Compound, Space group, System, Functional, Result
PNSe, No. 29, no spin, r2SCAN+rVV10, density 4.11 g/cm^3; E_coh per atom 3.76 eV atom⁻¹
Mg5Te4S, No. 119, -, r2SCAN+rVV10, V/N 31 A^3/atom
Co5O4(AsO4), F-43m, start: HSE06, DFT (HSE06), HSE06 starting-point band gap for G0W0 1.95 eV
Rh3Pt5Zn4, No. 123, reaction: release_Zn, the RPA on a reaction (on r2SCAN's orbitals), ΔE_rxn (RPA) for loss of Zn(s) 0.98 eV per Zn atom